Calculated properties

ordered Ge0.375Si0.625 (Amm2), -2.4% uniaxial strain along [010] | SevenNet-l3i5 (machine-learned potential) (remark: without LO-TO splitting) | highest Γ-point phonon frequency: 438 cm-1
ordered Sn0.3Ge0.4Si0.3 (Cm) | MACE-MPA-0 (machine-learned potential) | volume: 25.7 Å^3/atom
rhombohedral Sb (R-3m), -2.4% biaxial strain in the (0001) plane | DFT (LDA) | mean magnitude of the group velocity on the Fermi surface: 6.922 10⁵ m/s | strain energy: 9.854 meV/atom | mean in-plane stress (negative in compression): -2.012 GPa
Br4 Ca3 F2 (I4/mmm) | DFT (PBE) | volume: 34.6 Å^3/atom
rhombohedral V2O3, +0.75% biaxial strain in the (0001) plane | SevenNet-0 (machine-learned potential) (remark: doubtful: it relaxed to a cell whose proportions differ from the given one's by over 8%) | strain energy: 0.813 meV/atom | mean in-plane stress (negative in compression): 1.618 GPa
Eu4SnSb2 (I-42d) | PBE+U | maximum local spin moment: 6.750 μ_B
ordered NaO3Br0.5Cl0.5 (Cm) | DFT (PBE) | volume: 16.1 Å^3/atom
LiBe2SiGe (P4/nmm) | DFT (PBEsol) (remark: doubtful: it includes the strain energy of another functional's geometry) | formation energy per atom: 0.04 eV/atom
alpha-PbO2-type SnO2, -1% biaxial strain in the (010) plane | DFT (LDA) | strain energy: 2.232 meV/atom | mean in-plane stress (negative in compression): -3.054 GPa
Al1 N4 Sc2 Y1 (P2/m) | DFT (PBEsol) | unit-cell parameter a: 5.505 Å | length of lattice vector b: 3.180 Å | unit-cell parameter c: 5.543 Å | density: 4.765 g/cm³ | mean nearest-neighbour distance: 2.212 Å | ∠(a, c) of the conventional cell: 109.9 degrees
O4 Si1 Ti1 (Cmmm) | DFT (LDA) | reciprocal of the direction-averaged inverse hole effective mass: 1.739 m_e
Ga1 In1 N1 Sb1 (P3m1), +3% biaxial strain in the (0001) plane, other dimensions held | DFT (PBEsol) | DOS near EF (about ±0.2 eV): 0.205 states/eV per atom | strain energy: 17.91 meV/atom | mean in-plane stress (negative in compression): 4.257 GPa